Calculated properties

crystal	space group	theory	result
cubic Dy4CrGa12	No. 229	r²SCAN	Dy site magnetic moment without 4f moments -0.03 Bohr magnetons; Cr site magnetic moment without 4f moments 3.12 Bohr magnetons
rhombohedral Dy2Fe17C3	No. 166	r²SCAN	Dy site magnetic moment without 4f moments -0.11 Bohr magnetons; C site magnetic moment without 4f moments -0.14 Bohr magnetons